Computed values

Q: What does r2SCAN-D4//ωB97X-D3(BJ) give for the electron-impact fragmentation of BiOF gas into the cation BiO⁺ and the atomic anion F⁻ (remark: not checked against measurements)?
A: The Eth (thermochemical, 0 K) is 8.97 eV.